First-principles data

According to r2SCAN, the Hf-vacancy pair (Hf_Al–v_Al) in α-Al2O3 (charge -2, atom: Hf with 6 O at 1.89 to 2.24 Å, part of the defect) has a net Bader charge on Hf in the ground state of 2.60 e. According to r2SCAN, Si on Hf's site next to interstitial Li in monoclinic HfO2 (P21/c) (charge -1) has a Bader charge of one Hf atom 3.1 Å from the defect center of 2.63 e, a Bader charge of one Hf atom 3.2 Å from the defect center of 2.63 e, a mean Bader charge per atom for 2 Hf atoms lying 3.3 Å from the defect center of 2.62 e, a Bader charge of one Hf atom 3.8 Å from the defect center of 2.62 e, a Bader charge of one O atom 3.9 Å from the defect center of -1.30 e and a Bader charge of one O atom 4.0 Å from the defect center of -1.29 e.